{"formula": "rock-salt KBr", "sg": "Fm-3m", "case": "(001) surface, 9.8 Å film", "xc": "r2SCAN meta-GGA", "freestanding-film absorptance A(589 nm) [%]": 0.000, "freestanding-film absorptance A(193 nm) [%]": 2.878}
{"formula": "HgPH3", "sg": "P21/m", "case": "sheet, 3 layers", "xc": "HSE06 hybrid DFT", "freestanding-film absorptance A(589 nm) [%]": 0.000, "freestanding-film absorptance A(193 nm) [%]": 12.52}
{"formula": "PbSnO₃(100) surface", "sg": "C2/m, monoclinic", "case": "slab thickness = 18.8 Å", "xc": "r2SCAN meta-GGA", "freestanding-film absorptance A(589 nm) [%]": 0.000, "freestanding-film absorptance A(193 nm) [%]": 21.55}